ferroelectric orthorhombic HfO2, point defect Ni(i)
functional: r2SCAN
net atomic charge of Ni from Bader analysis, defect charge state +4: 1.45 e
net atomic charge of Ni from Bader analysis, defect charge state +3: 1.31 e
net atomic charge of Ni from Bader analysis, defect charge state +2: 1.14 e
net atomic charge of Ni from Bader analysis, defect charge state +1: 0.69 e
net atomic charge of Ni from Bader analysis, defect charge state 0: 0.27 e
net atomic charge of Ni from Bader analysis, defect charge state -2: -0.37 e

NiCl2(10-14), top Ni atom (originally bonded to 5 Cl) carrying 2 THF, 1.44 nm² surface cell
functional: r²SCAN+rVV10
QTAIM charge of the Ni atom: 1.23 e
Q_Bader(ligands, total): 0.13 e
outward relaxation of the Ni atom: 1.00 Å
length of the shortest bond between Ni and a surface atom: 2.34 Å
number of unbroken bonds between the Ni atom and the surface: 3

zinc-blende InAs (space group F-43m), point defect Ni(In)
functional: r²SCAN+rVV10
net atomic charge of Ni from Bader analysis, defect charge state -1: 0.39 e